tetragonal ordered CdSe$_{0.5}$S$_{0.5}$ in #115, -0.75% biaxial strain in the (001) plane
functional: Stillinger-Weber (force field)
volume: 26.0 Å^3/atom